HSE run on orthorhombic Mg2CdY3Au2Ag (No. 38) finished: density of states within about 0.4 eV of the Fermi level = 0.608 states/eV per atom, energy of mixing from Mg3Y3Au2Ag and Cd3Y3Au2Ag in the P-62m structure = -9.429 meV/atom
DFT-LDA run on hexagonal ZnWN2 (No. 186), Si_N (6-fold site), x_Si = 25% finished: density of states within about 0.4 eV of the Fermi level = 0.349 states/eV per atom
HSE run on rock salt scandium monoselenide, La_Sc, 1-in-16 replacement finished: density of states within about 0.4 eV of the Fermi level = 0.513 states/eV per atom
DFT-LDA run on rhombohedral RuPdSi4 (No. 166), Al_Si (4-fold site), x_Al = 25% finished: density of states within about 0.4 eV of the Fermi level = 0.499 states/eV per atom
r2SCAN+D3(BJ)-ATM run on LaPd2Al4Si (P4/nmm), Li substituting for Pd (5-fold site), 1 in 8 finished: density of states within about 0.4 eV of the Fermi level = 0.329 states/eV per atom
vdW-DF3-opt1 run on alpha-titanium aluminium carbide 312, S_C, 1-in-16 replacement finished: density of states within about 0.4 eV of the Fermi level = 0.356 states/eV per atom
HSE run on orthorhombic LaRh2Zn5 (No. 71), In_Zn (9-fold site), 1-in-20 replacement finished: density of states within about 0.4 eV of the Fermi level = 0.385 states/eV per atom
r²SCAN run on orthorhombic Au3Sb2 (No. 72), P_Sb, x_P = 25% finished: density of states within about 0.4 eV of the Fermi level = 0.404 states/eV per atom
r²SCAN run on cubic Nb15In (No. 221), neutral v_Nb (site 4 of 4), periodic cell with 32 atoms finished: density of states within about 0.4 eV of the Fermi level = 1.064 states/eV per atom
HISS run on Mn5Si3-type Zr5Si3 (No. 193), Bi_Zr (8-fold site), x_Bi = 10% finished: density of states within about 0.4 eV of the Fermi level = 0.484 states/eV per atom
r²SCAN run on CaRuO3 (P6322), In substituting for Ca, 1 in 6 finished: density of states within about 0.4 eV of the Fermi level = 0.540 states/eV per atom
r²SCAN run on triclinic TiNb4TaC6 (No. 1) finished: density of states within about 0.4 eV of the Fermi level = 0.323 states/eV per atom